compound, symmetry, system, functional, remark, result, experiment
Ge4Sn, Cm, "neutral vacant germanium site (site 5 of 5), 30-atom supercell", PBE, -, electronic DOS in a window of about ±0.4 eV centered on the Fermi energy 0.269 states/eV per atom, -
rock-salt InN, Fm-3m, -, PBEsol, -, Poisson's ratio (Voigt–Reuss–Hill average) 0.255; longitudinal sound velocity vl (polycrystalline) 6.110 km s⁻¹; transverse acoustic velocity vT in polycrystalline form 3.502 km s⁻¹; Debye temperature from elastic constants 498.4 K, "InN (P63mc): Debye temperature = 660 K (calorimetric, fit over narrow temperature range, heat capacity Debye fit)"
As2Bi2S3Te3, -, nanosheet, LDA, doubtful, IP 5.96 eV, -
MoN2Ti, -, "(10-10)-oriented film, thickness ~7 Å, P replacing the outermost N atoms", PBEsol, -, electronic DOS in a window of about ±0.2 eV centered on the Fermi energy 0.650 states/eV per atom, -
BiClSe, Pnma, "(001) surface, 7.8 Å thick film", HSE06@PBE, -, IP 6.52 eV, -
GeSiSn2, R3m, "(11-20) surface, 6.5 Å thick hydrogen-passivated film", PBE, -, nucleus-to-nucleus film thickness excluding hydrogen atoms 4.298 Å; minimum interatomic distance excluding H atoms 2.408 Å, -
YAlO3, R32, "Zr substituting for Y, 1 in 8", WC, -, M_tot per cell 1 μ_B; maximum site-projected spin moment 0.521 μ_B, -
Fe2Mn, Fmmm, "(001) surface, 18.1 Å thick film", PBE, -, surface energy σ 2.50 J m⁻², -
HfS3SeZr, P3m1, "chlorine substitutional on sulfur (site 3 of 3), substitution level 1/12", LDA, -, computed largest eigenvalue gap in the neighborhood of the Fermi level 0.368 eV; computed occupied-unoccupied gap 0.000 eV, -
K2MoO4, P-1, "rubidium substitutional on potassium (site 2 of 2), substitution level 1/8", r²SCAN, -, lattice constant a 6.072 Å; unit-cell edge length b 6.917 Å; c lattice constant 7.602 Å; average distance from the dopant site to its 6 nearest neighbors 2.894 Å; relative change in mean atomic volume 1.607 %, -
GaPO4, C2221, -, PBE, doubtful: it includes the strain energy of another functional's geometry, E_f -2.05 eV per atom, "GaPO4 (trigonal, P3121): formation enthalpy = -1413 kJ/mol"
MoN2W, Pmm2, "(110) surface, 9.1 Å thick film", PBEsol, -, average nearest-neighbour interatomic distance 2.092 Å; height difference between the highest and lowest nuclei in the film 7.851 Å; minimum nearest-neighbour distance 2.033 Å, -
PtCuAl2, P21, "(001) surface, 14.5 Å film", PBEsol, -, surface energy σ 1.38 J m⁻², -
Co2NiSi6, Immm, "(100) surface, 7.6 Å thick film", PW91, doubtful: it includes the strain energy of another functional's geometry, surface energy σ 1.53 J m⁻², -
AuAg4In3, P-6m2, "Cd substituting for In (next to 12 In), 1 in 12", MACE-MPA-0 (machine-learned potential), -, substitution energy -0.06 eV, -
Au3K3Sb2, R-3m, "germanium substitutional on antimony, substitution level 1/8", PET-OMAD-S (machine-learned potential), -, substitution energy 0.69 eV, -
AuCr2FeTe6, R3, "neutral vacant chromium site (7-fold site), 30-atom simulation cell, with respect to the elemental phases", rVV10, -, formation energy E_f 0.36 eV, -
AgAlMn2, P4/mmm, -, revTPSS, not the ground state, electronic DOS in a window of about ±0.4 eV centered on the Fermi energy 0.730 states/eV per atom; electron spin polarization in an energy window around EF -43.04 %; maximum site-projected spin moment 2.896 μ_B, -
Al8As10GaIn, P1, "neutral vacant arsenic site (site 8 of 10), 40-atom simulation cell, with respect to the elemental phases", PBEsol, doubtful: it includes the strain energy of another functional's geometry, formation energy E_f 4.01 eV, -
CGeSi2, P3m1, "nitrogen substitutional on carbon, substitution level 1/9", PBE, -, electronic DOS in a window of about ±0.4 eV centered on the Fermi energy 0.219 states/eV per atom, -
Nb6C5N, P-31m, -, PBEsol, -, volume 10.9 Å3/atom, -
S2Se2SnTi, Pm, -, PBE+D3(BJ), -, average layer-to-layer distance 5.855 Å, -
Ni2GeSi, Pmn21, -, PBEsol, -, volume 12.5 Å3/atom, -
HfMoN2, P-6m2, "(11-20) surface, 5.5 Å thick film", PBE, -, surface energy σ 0.96 J m⁻², -
Al4As3P, P-43m, -, r²SCAN, -, estimated Vickers hardness (empirical correlation) 6.999 GPa; longitudinal sound velocity vl (polycrystalline) 6.471 km s⁻¹; transverse acoustic velocity vT in polycrystalline form 3.703 km s⁻¹; Debye temperature from elastic constants 435.0 K, -
MoN2Nb, P-6m2, "(11-20) surface, 4.4 Å thick film", PBEsol, -, average nearest-neighbour interatomic distance 2.016 Å; height difference between the highest and lowest nuclei in the film 2.876 Å; minimum nearest-neighbour distance 1.994 Å, -
In2N3Sc, Cmc21, "(100) surface, 16.0 Å thick film", PET-OMat-S (machine-learned potential), -, surface energy σ 1.34 J m⁻², -
HfO4Zr, I41/a, "(110) surface, 7.1 Å thick film", PBE, -, electron affinity χ 2.17 eV, -
pyrite CuS2, -, "neutral vacant sulfur site, 24-atom supercell", LDA, -, electronic DOS in a window of about ±0.4 eV centered on the Fermi energy 0.525 states/eV per atom, -
AsFeLi, P4/nmm, "(100) surface, 3.8 Å thick film", PBE, -, net spin moment 0.77 μ_B/atom, -
B4ScY, Pmmm, -, PBEsol, -, electronic DOS in a window of about ±0.4 eV centered on the Fermi energy 0.318 states/eV per atom; mixing enthalpy with respect to P6/mmm YB2 and P6/mmm ScB2 28.85 meV/atom, -
wurtzite ZnS, P63mc, "(11-20) surface, 3.8 Å film", PBE+D3(BJ), doubtful: it includes the strain energy of another functional's geometry, surface energy σ 0.62 J m⁻², -